First-principles data

H interstitial in amorphous In-W-O (In:W = 5:1), E_F at the CBM, referenced to ½H₂ by HSE06 (relaxed in HSE06) (remark: a learned potential made the glass; the activation energy is too high, to judge by measurements on In-Ga-Zn oxides) => SD over samples of E_f,min + E_m,LR, q = +1 0.12 eV